First-principles data

compound & space group & system & functional & result & lab value \\
\hline
H2NiO2 & P-3m1 & sheet, 2 layers & r²SCAN+rVV10 & directionally averaged hole effective mass (harmonic mean) 1.116 m_e; largest local magnetic moment (spin contribution) 1.686 Bohr magnetons & - \\
ZnCdMgO₃ & #8 & - & DFT-PBEsol & shortest interatomic distance 1.962 Å & - \\
ordered HfS₁.₅Se₀.₅ & #8 & - & PBE0@PBE & calculated minimum direct energy gap 2.423 eV & - \\
SnGe₂SeTe₂ & #156 & (112̄0)-oriented surface, 8.4 Å slab & DFT (LDA) & surface energy σ 0.4 J/m2 & - \\
VTiSi₄ & #22 & (110)-oriented surface, 6.1 Å slab & DFT-PBE & average nearest-neighbor distance 2.443 Å; distance between the top and bottom atomic planes of the slab 5.378 Å; shortest interatomic distance 2.382 Å & - \\
GaInS₃ & #161 & (112̄0)-oriented surface, 12.7 Å slab & DFT-PBEsol & conduction band minimum below the vacuum level 5.2 eV & - \\
trigonal Se & P3221 & Te substituting for Se, 1.85% Te & HSEsol & calculated largest spacing between adjacent energy levels near the Fermi level 1.044 eV; calculated HOMO-LUMO gap 1.044 eV & undoped Se (P3121): band gap = 1.74 eV \\
Pd₂SrGe₂ & #139 & (100)-oriented surface, 6.6 Å slab & optB88-vdW & workfunction 3.4 eV & - \\